C interstitial near the amorphous Al₂O₃/amorphous InGaZn₄O₇ interface (at a depth of 2.0 Å in amorphous Al₂O₃ from interface 2, first shell of 1 Al + 2 O for defect charge +2 and 2 Al + 1 O for 0) was studied in HSE (remark: one site in one model; includes a wider rearrangement of the stack; not converged with the cell's size; this method missed its lab check), where its effective correlation energy U (negative for negative-U behavior), charge state +1 equals -1.57 eV.
Within HSE, the arsenic–vacancy pair moving on the silicon sublattice in 3C-SiC (path: the lowest for long-range travel, charge 0) (remark: not checked against measurements) is found to have a migration barrier of 4.90 eV.
Within r2SCAN+rVV10, the reaction In-O + HBr → In-Br + H-O of one molecule with one In-O bond in amorphous InGaZnO₄ network (single typical site, bond length 2.2 Å, first shell of target In: 5 O, of leaving O: 2 Zn and 2 In, angles to the bond at O: 103°, 104°, 105°) (remark: a learned potential made the glass) is found to have a calculated HOMO–LUMO gap at Γ of the initial molecule-free cell of 1.32 eV.
Within r²SCAN, indium on the gallium sublattice at the P-core 30° Shockley partial dislocation in cubic GaP (F4̄3m) (Burgers vector 1/6⟨112⟩, line along ⟨110⟩, glide plane (111), core structure: glide set, with its core atoms paired along the line, one defect per 15.4 Å of line) is found to have a distance between In and its closest neighboring atom at the core, charge 0 of 2.49 angstrom, a Löwdin charge on In at the dislocation core in charge state 0 of 0.33 e, a distance from the dislocation core center to the most stable site, q = 0 of 3.3 angstrom and an excess Voronoi volume of its most stable site in the clean dislocation core, for charge state 0 of 5.7 %.
Within ωB97M-V without VV10//ωB97X-D3(BJ), gaseous CrO2(NEtMe)2 (name: bis(ethylmethylamido)dioxochromium) (remark: not checked against measurements) is found to have an average static electronic dipole polarizability of 20.8 Å3.
Within r²SCAN, one impact of a neutral 35 eV Ar atom on rearranged form of amorphous Al2O3 with F (incident along the normal, aimed at a point 0.1 Å from the highest Al atom, on a line that passes 0.84 Å from F 1.3 Å above the top and 0.10 Å from Al at the top, slab at 0 K, at the moment of the greatest force on the projectile) (remark: not checked against measurements; one trajectory, not a mean; a learned potential made the glass) is found to have an E_pot − E_pot(slab at rest, projectile at ∞) of 8.89 eV.
Within r2SCAN+rVV10, a 6-atom Mo cluster on TiN(111) capped by 1 ML NH occupying the N sites of the following layer (remark: an idealized termination; this method missed its lab check; reactions weren't searched for, so a lower one may exist) is found to have a relative energy of the surface-bond-cleaving geometry versus the lowest-lying intact geometry of -7.32 eV.
Within PBEsol with a finer k-mesh on r2SCAN+rVV10 geometries, a shorted capacitor of wurtzite Al0.67Sc0.33N (0001) between Mo(110) electrodes (8 cation planes thick, ordered alloy with zigzag chains of the rarer cation, bcc Mo strained to fit the film, single domain, with Mg in place of all the outermost cations at its top interface, at the top electrode) (remark: the same calculation in r2SCAN+rVV10 missed its lab check; an interface reacted; includes any change in the interface's bonding) is found to have a change in electron Schottky barrier height on polarization reversal (P away from minus toward the electrode) of 0.54 eV.
Within HSE, interstitial hydrogen paired with substitutional oxygen on the nitrogen site (Hᵢ–O_N) in 2H-AlN (spin-polarized, total moment 1 μB at charge state +1 and 0 μB at charge state 0) (remark: one charge is never the lowest (negative U); such values missed their lab check) is found to have a 0 K emission peak width (FWHM) for capture of a CBM electron by the +1 charge state of 0.82 eV.
Substitutional rhodium on the zirconium site (Rh_Zr) in tetragonal ZrSiO₄ (I4₁/amd) was studied in r²SCAN (remark: the spin is unsure), where its number of unpaired electrons in the +2 charge state equals 3, its number of unpaired electrons in the +1 charge state equals 2, its number of unpaired electrons in the 0 charge state equals 1, its number of unpaired electrons in the -1 charge state equals 0.0, its number of unpaired electrons in the -3 charge state equals 0.0 and its number of unpaired electrons in the -4 charge state equals 1.
Within optB88-vdW//rev-vdW-DF2, SiH₃Cl* ⟶ SiH₂Cl* + H* on a 3.4 nm⁻² EtCp-precovered, Si-terminated CoSi₂(111) surface (supercell area of 1.49 nm²) (remark: the same calculation in rev-vdW-DF2 missed its lab check on clean surfaces' barriers; the layer has a lower arrangement that the search missed; the clean surface's cell may differ in width; DFT didn't follow the whole path; the clean surface's value is doubtful; it binds differently on the clean surface) is found to have a difference in gas-referenced transition-state energy between the covered and clean surfaces (covered − clean) of 1.00 eV.
a free-standing (011) slab of polar orthorhombic (Pca21) Hf₀.₅Zr₀.₅O₂ with 8 cation layers (spontaneous polarization along c, Hf and Zr on alternating atomic planes, 2:1 F-for-O exchange, 3 O replaced per 37 Å² of each surface) was studied in LDA on r2SCAN+rVV10 geometries (remark: not checked against measurements; includes the effect of the field from its faces' net charge; the bare film is only metastable), where its formation energy of the F-substituted slab from the clean slab and HF with loss of H₂O, per O replaced by 2 F (negative if favourable) equals -2.128 eV.